Computed values

Formula, Space group, Method, Enthalpy of formation [eV atom⁻¹]
trigonal ScZr₃TiSi₃, P-31m, r²SCAN, -0.85
tetragonal Fe₂MnGa, P4/mmm, r²SCAN, -0.11
cubic NbRe, Pm-3m, r²SCAN, -0.36
CsLiTe, P4/nmm, HSE, -1.20
rhombohedral Pb₃Sb₂, R-3m, r2SCAN+rVV10, -0.04
tetragonal Hg₃(BF₄)F, I-4, optB86b-vdW, -1.81
KLiZnS2, P3m1, r²SCAN, -1.28
rhombohedral CsRhS₂, R3m, GGA-PBE, -0.69